trigonal Co3Ag3Cu3InPd2 (P3m1, #156) was studied in PBEsol, where its volume equals 15.2 Å³/atom. Neutral antisite Ga on the Sb sublattice in gallium antimonide-I (Ga-rich environment, 32 atoms per supercell) was studied in r2SCAN (remark: doubtful: it includes the strain energy of another functional's geometry), where its formation energy E_f equals 0.44 eV. A substitutional Br impurity at the Se site in a sheet of Al2SeS (1 in every 9 substituted) was studied in MACE-MPA-0 (machine-learned potential), where its substitutional energy equals 0.36 eV. Within PBE, a neutral H interstitial in Ni2B (I4/mcm) (24-atom cell) is found to have a DOS within ~0.4 eV of EF of 0.569 states/eV per atom. trigonal mercury tin nitride (HgSnN2) (P3m1, #156) was studied in PET-OMat-S (machine-learned potential), where its bulk modulus B equals 98 GPa. The (110) surface plane of face-centered cubic cesium (d_slab = 13.4 Å) was studied in PBE+D3(BJ), where its workfunction equals 2.03 eV. In experiments on Cs (bcc, Im-3m), the work function is 2.18 eV (single crystal, (110) face). The (001) surface plane of monoclinic titanium iridium silicide (TiIrSi2) (P21/m, #11) (d_slab = 6.0 Å) was studied in PET-OMat-S (machine-learned potential), where its surface formation energy equals 1.82 J/m^2. Within LDA, neutral antisite As on the Al sublattice (next to 2 As and 2 Sb) in orthorhombic Al3As2Sb (Imm2, #44) (supercell size: 30 atoms, reference: pure elements) is found to have a formation energy E_f of 1.96 eV. Within LDA, a neutral O vacancy defect in cubic lithium oxychloride (Pm-3m, #221) (supercell size: 40 atoms, reference: pure elements) is found to have a formation energy E_f of 7.45 eV. Within LDA, rhombohedral SnSb2Se2Te2 (R3m, #160) is found to have a GH of 27.11 GPa, a Hill Young's modulus EH of 67.52 GPa, a C11 of 92.22 GPa, a C12 of 25.45 GPa, a C13 of 30.07 GPa and a C33 of 53.19 GPa. Within PBE+D3(BJ), monoclinic Hf2Zr2S5Se3 (Cm, #8) is found to have a unit-cell parameter a of 13.35 Å, a lattice parameter b of 3.659 Å, a unit-cell edge length c of 12.65 Å, a D_calc of 5.695 g/cc, an average nearest-neighbour interatomic distance of 2.571 Å and a lattice angle β of the conventional cell of 117.9 degrees. monoclinic cadmium zinc telluride (Cd2ZnTe3) (C2, #5) was studied in LDA, where its computed electronic band gap equals 0.85 eV.